First-principles data

DFT-PBEsol run on ZrNb3CN3 (space group P3m1), (11-20) surface, 4.6 Å film finished: surface energy = 2.9 J/m²
HSE12s run on Sc3Rh (space group Pnma), (010) surface, 8.4 Å film finished: theoretical band gap = 0.0 eV [experimental value: bulk Sc3Rh (phase not stated): band gap 0 eV (a metal, no gap)]
hybrid DFT (HSE06) run on trigonal Sr2LaTe3 (space group P-3m1) finished: density of states within about 0.2 eV of the Fermi level = 0.276 states/eV per atom
DFT-PBEsol run on orthorhombic Gd2YZn6Al6 (space group Fmmm) finished: density = 5.895 g/cm³, mean distance to the nearest neighbour = 2.586 Å, lattice constant a = 5.747 Å, lattice constant b = 10.87 Å, lattice constant c = 17.27 Å, mean distance from Y to its 16 nearest neighbours = 3.251 Å
DFT (r2SCAN) run on monoclinic Zn3CdSi4As8 (space group C2) finished: hole mass (harmonic mean over directions) = 0.195 m_e, energy of mixing from ZnSiAs2 and CdSiAs2 in the I-42d structure = 9.966 meV/atom
hybrid DFT (HSE06) run on monoclinic BaLaF5 (space group C2/c), Y at the Ba position (YBa), 1 in 6 finished: theoretical widest gap near the Fermi level = 8.411 eV, theoretical gap between filled and empty levels = 0.300 eV, net spin moment of the cell = 1 μB, largest spin moment on one atom = 0.092 μB
optB88-vdW run on monoclinic Sr2SnS3 (space group C2/c), (0 0 1) surface plane, 7.9 Å film finished: theoretical band gap = 2.1 eV
DFT (r2SCAN) run on TlMnVBr6 (space group P312) finished: spin polarisation near the Fermi level = 99.99 %, largest spin moment on one atom = 4.553 μB
DFT (r2SCAN) run on tetragonal Ru2Al3 (space group I4/mmm), Pt at the Al position (PtAl) (next to 6 Al and 8 Ru), 1 in 15 finished: density of states within about 0.4 eV of the Fermi level = 0.235 states/eV per atom
DFT (r2SCAN) run on trigonal Ta2WSe4Te2 (space group P3m1), P at the Te position (PTe) (site 1 of 2), 1 in 8 (remark: doubtful: the cells may differ in a second way, such as a distortion that only some of them made, so their differences needn't come from the stated change) finished: density of states within about 0.4 eV of the Fermi level = 0.486 states/eV per atom
DFT-PBEsol run on rhombohedral BeCd3S2Te2 (space group R3m), (11-20) surface plane, 10.5 Å film finished: surface energy = 0.3 J/m²
BEEF-vdW run on Zr2NiAu3Al2 (space group P3m1), Ti substituting for Zr (next to 6 Al, 7 Au and 1 Ni), 25% Ti finished: density of states within about 0.4 eV of the Fermi level = 0.563 states/eV per atom